First-principles data

Within r²SCAN, tetragonal barium dioxide (No. 139) (uniaxial strain ∥ [110]: +0.75%) is found to have a lowest ω_opt(Γ) (< 0 if imaginary) of 156.8 1/cm.